Simulation summary

Sc4Ru3Si, (110) film, about 9 Å thick (on the ordered crystal's own axes), with Os for the outermost Ru; HSE03; work function: 4.22 eV
CrBr2 (P42/mnm), (001) surface, 9.4 Å film; DFT-PBEsol; work function: 4.69 eV